Calculated properties

Within optB88-vdW//rev-vdW-DF2, tungsten(IV) chloride (C2/m, no. 12) (remark: not checked against measurements; has imaginary modes) is found to have a harmonic enthalpy of formation at 298 K (from solid W and Cl2 gas at 1 bar) of -1.084 eV/atom.
Within optB88-vdW//rev-vdW-DF2, V4Al23 (P6_3/mmc, no. 194) is found to have a harmonic enthalpy of formation at 298 K of -0.178 eV/atom.